{"compound": "V_O with added H near the a-Al2O3/a-SiO2 interface", "system": "a-Al2O3 side of interface 1, d = 1.2 Å", "method": "DFT-HSE06", "remark": "one site in one model; a metastable level; the glass itself may hold the carrier; the passivant doesn't stay bonded at the defect; its depth differs with its charge; this method missed its lab check", "(+2/+1) charge transition level above the a-Al2O3 VBM [eV]": 0.75}